compound & space group & functional & remark & ΔH_mix relative to BeTe (F-43m) and BeO (F-43m) [meV/atom] \\
\hline
Be4Te3O & P-43m, cubic & hybrid DFT (HSE06) & doubtful: it includes the strain energy of another functional's geometry & 433.0 \\